First-principles data

When Ga3Al3P4As2 in Pmm2 (+1% uniaxial strain along [010]) is calculated with PBEsol, the V/N is 21 Å³/atom.